{"compound": "GeSi3C3Sn", "space_group": "P3m1", "method": "optB88-vdW", "remark": "doubtful: it includes the strain energy of another functional's geometry", "formation energy [eV atom⁻¹]": 0.2}
{"compound": "Sc3TiN4", "space_group": "Pm-3m", "method": "r2SCAN+rVV10", "remark": "doubtful: it includes the strain energy of another functional's geometry", "formation energy [eV atom⁻¹]": -2.2}
{"compound": "HfVRe", "space_group": "Imma", "method": "PET-MAD-S 1.6 (machine-learned potential)", "formation energy [eV atom⁻¹]": -0.4}
{"compound": "Co3InN", "space_group": "Pm-3m", "method": "revPBE", "formation energy [eV atom⁻¹]": 0.1}
{"compound": "MnFeAl2", "space_group": "P4/mmm", "method": "PET-OMat-S (machine-learned potential)", "formation energy [eV atom⁻¹]": -0.3}
{"compound": "Nb2V2CN3", "space_group": "Cmmm", "method": "DFT (PBEsol)", "formation energy [eV atom⁻¹]": -1.0}
{"compound": "InGa2PAs2", "space_group": "P3m1", "method": "DFT (LDA)", "formation energy [eV atom⁻¹]": -0.3}
{"compound": "Mg3Zn2S3Se2", "space_group": "R3m", "method": "DFT (LDA)", "remark": "doubtful: it includes the strain energy of another functional's geometry", "formation energy [eV atom⁻¹]": -1.2}